DFT results

## clean (0001) facet of Ru, bis(cyclopentadienyl)ruthenium adsorbed on a full inhibitor layer of 3-hexyne (bound by hexyne → C6H9* + ½ H2; 3.2 per nm²), A = 1.57 nm² per cell
transition-state theory on optB88-vdW//r2SCAN+rVV10 results
remark: not checked against measurements; with estimated vibrations
Arrhenius activation energy of molecular desorption (250 °C): 0.67 eV
log10 of the rate constant of molecular desorption in s⁻¹ (150 °C): 8.3
log10 of the rate constant of molecular desorption in s⁻¹ (250 °C): 9.8
log10 of the rate constant of molecular desorption in s⁻¹ (350 °C): 10.8

## amorphous Al2O3 with 7.2 OH/nm², trimethylamine adsorbed, A = 1.11 nm² per cell
transition-state theory on rev-vdW-DF2//r2SCAN+rVV10 results
remark: not checked against measurements; one patch of a glass that a learned potential made; the slab has a lower form
Arrhenius activation energy of molecular desorption (250 °C): 1.14 eV
log10 of the rate constant of molecular desorption in s⁻¹ (150 °C): 3.8
log10 of the rate constant of molecular desorption in s⁻¹ (250 °C): 6.4
log10 of the rate constant of molecular desorption in s⁻¹ (350 °C): 8.2
log10 of the rate constant of molecular desorption in s⁻¹ (450 °C): 9.4

## bare W(110), Mo(CO)6 adsorbed on a full inhibitor layer of thiophene (bound by thiophene → C4H4S*; 2.7 per nm²), 1.48 nm² cell
transition-state theory on rev-vdW-DF2//r2SCAN+rVV10 results
remark: not checked against measurements; with estimated vibrations
Arrhenius activation energy of molecular desorption (250 °C): 0.38 eV
log10 of the rate constant of molecular desorption in s⁻¹ (150 °C): 11.9
log10 of the rate constant of molecular desorption in s⁻¹ (250 °C): 12.8

## bare Mo(110), thiophene adsorbed, 1.12 nm² cell
transition-state theory on r2SCAN+rVV10 results
Arrhenius activation energy of molecular desorption (250 °C): 2.87 eV
log10 of the prefactor of molecular desorption in s⁻¹ (250 °C): 17.8
log10 of the rate constant of molecular desorption in s⁻¹ (150 °C): -16.5
log10 of the rate constant of molecular desorption in s⁻¹ (250 °C): -9.9
log10 of the rate constant of molecular desorption in s⁻¹ (350 °C): -5.5
log10 of the rate constant of molecular desorption in s⁻¹ (450 °C): -2.3

## amorphous Si3N4 with surface densities of 4.3 NH2 and 4.3 NH per nm², benzaldehyde adsorbed, A = 1.16 nm² per cell
transition-state theory on rev-vdW-DF2//r2SCAN+rVV10 results
remark: not checked against measurements; one patch of a glass that a learned potential made; the slab has a lower form
Arrhenius activation energy of molecular desorption (250 °C): 0.61 eV
log10 of the rate constant of molecular desorption in s⁻¹ (150 °C): 9.9
log10 of the rate constant of molecular desorption in s⁻¹ (250 °C): 11.3
log10 of the rate constant of molecular desorption in s⁻¹ (350 °C): 12.3
log10 of the rate constant of molecular desorption in s⁻¹ (450 °C): 12.9

## amorphous SiO2 with 4.1 OH/nm², PCl3 adsorbed, A = 1.45 nm² per cell
transition-state theory on HSE06-D3(BJ)//r2SCAN+rVV10 results
remark: not checked against measurements; one patch of a glass that a learned potential made; the slab has a lower form
Arrhenius activation energy of molecular desorption (250 °C): 0.64 eV
log10 of the rate constant of molecular desorption in s⁻¹ (150 °C): 8.3
log10 of the rate constant of molecular desorption in s⁻¹ (250 °C): 9.8
log10 of the rate constant of molecular desorption in s⁻¹ (350 °C): 10.7
log10 of the rate constant of molecular desorption in s⁻¹ (450 °C): 11.4

## hydroxylated monoclinic ZrO2(-111), with 4.5 bridging OH per nm², HfCl4 adsorbed on a full inhibitor layer of (dimethylamino)trimethylsilane (bound by SiMe3(NMe2) + H* → SiC3H9* + C2H7N; 3.0 per nm²), less one molecule per cell,, 1.33 nm² cell
transition-state theory on HSE06-D3(BJ)//r2SCAN+rVV10 results
remark: not checked against measurements; with estimated vibrations
Arrhenius activation energy of molecular desorption (250 °C): 2.45 eV
log10 of the rate constant of molecular desorption in s⁻¹ (150 °C): -11.9
log10 of the rate constant of molecular desorption in s⁻¹ (250 °C): -6.3
log10 of the rate constant of molecular desorption in s⁻¹ (350 °C): -2.5

## clean (111) facet of Cu, bis(cyclopentadienyl)dimethylhafnium adsorbed, A = 0.88 nm² per cell
transition-state theory on r2SCAN+rVV10 results
Arrhenius activation energy of molecular desorption (250 °C): 0.86 eV
log10 of the prefactor of molecular desorption in s⁻¹ (250 °C): 17.3
log10 of the rate constant of molecular desorption in s⁻¹ (150 °C): 7.1
log10 of the rate constant of molecular desorption in s⁻¹ (250 °C): 9.0
log10 of the rate constant of molecular desorption in s⁻¹ (350 °C): 10.4
log10 of the rate constant of molecular desorption in s⁻¹ (450 °C): 11.3

## amorphous Ta2O5 with 4.7 OH/nm², tricarbonyl(trimethylenemethane)ruthenium adsorbed on a full inhibitor layer of acetylacetone (enol) (bound by Hacac + OH* → C5H7O2* + H2O; 3.1 per nm²), less one molecule per cell,, A = 1.27 nm² per cell
transition-state theory on optB88-vdW//r2SCAN+rVV10 results
remark: not checked against measurements; one patch of a glass that a learned potential made; the slab has a lower form; with estimated vibrations
Arrhenius activation energy of molecular desorption (250 °C): 0.96 eV
log10 of the rate constant of molecular desorption in s⁻¹ (150 °C): 6.1
log10 of the rate constant of molecular desorption in s⁻¹ (250 °C): 8.3
log10 of the rate constant of molecular desorption in s⁻¹ (350 °C): 9.8

## OH-terminated monoclinic HfO2(-111) (2.3 terminal and 2.3 bridging OH nm⁻²), MoO2Cl2 adsorbed, A = 1.31 nm² per cell
transition-state theory on optB88-vdW//r2SCAN+rVV10 results
remark: not checked against measurements
Arrhenius activation energy of molecular desorption (250 °C): 1.95 eV
log10 of the rate constant of molecular desorption in s⁻¹ (150 °C): -4.8
log10 of the rate constant of molecular desorption in s⁻¹ (250 °C): -0.3
log10 of the rate constant of molecular desorption in s⁻¹ (350 °C): 2.7
log10 of the rate constant of molecular desorption in s⁻¹ (450 °C): 4.8

## Cu2O(100) with 5.6 bridging OH per nm² (a model of copper's native oxide), MoF6 adsorbed, 1.43 nm² cell
transition-state theory on r2SCAN+rVV10 results
remark: not checked against measurements; a structure isn't fully relaxed; an electron probably moves on adsorption; the adsorbed molecule is an ion
Arrhenius activation energy of molecular desorption (250 °C): 1.83 eV
log10 of the prefactor of molecular desorption in s⁻¹ (250 °C): 14.9
log10 of the rate constant of molecular desorption in s⁻¹ (150 °C): -7.0
log10 of the rate constant of molecular desorption in s⁻¹ (250 °C): -2.8
log10 of the rate constant of molecular desorption in s⁻¹ (350 °C): 0.1
log10 of the rate constant of molecular desorption in s⁻¹ (450 °C): 2.1

## amorphous MoO3 surface bearing 4.1 OH groups per square nanometer, a model of the native oxide on Mo metal, HfCl4 adsorbed on a full inhibitor layer of butanethiol (bound by BuSH + OH* → C4H9S* + H2O; 4.1 per nm²), less one molecule per cell,, A = 1.46 nm² per cell
transition-state theory on rev-vdW-DF2//r2SCAN+rVV10 results
remark: not checked against measurements; one patch of a glass that a learned potential made; with estimated vibrations
Arrhenius activation energy of molecular desorption (250 °C): 1.11 eV
log10 of the rate constant of molecular desorption in s⁻¹ (150 °C): 4.5
log10 of the rate constant of molecular desorption in s⁻¹ (250 °C): 7.1
log10 of the rate constant of molecular desorption in s⁻¹ (350 °C): 8.8

## clean TiN(100) surface, MoO2Cl2 adsorbed on a full inhibitor layer of acetylacetone (enol) (bound by Hacac → C5H7O2* + ½ H2; 3.4 per nm²), less one molecule per cell,, A = 1.78 nm² per cell
transition-state theory on rev-vdW-DF2//r2SCAN+rVV10 results
remark: not checked against measurements; it binds more strongly between the inhibitors; the adsorbed precursor is ionized, so this holds only at about one per cell; with estimated vibrations
Arrhenius activation energy of molecular desorption (400 °C): 0.72 eV
log10 of the rate constant of molecular desorption in s⁻¹ (250 °C): 9.5
log10 of the rate constant of molecular desorption in s⁻¹ (400 °C): 11.1
log10 of the rate constant of molecular desorption in s⁻¹ (550 °C): 12.0